Computed values

Pt7Co6Fe (space group P4/mmm, no. 123) (-0.5% biaxial strain parallel to (001)) was studied in PBE, where its calculated band gap equals 0.0 eV. PdSr2TeO6 (space group I4/m, no. 87) (keeping the Sr2NiTeO6 lattice) was studied in WC, where its calculated band gap equals 0.0 eV.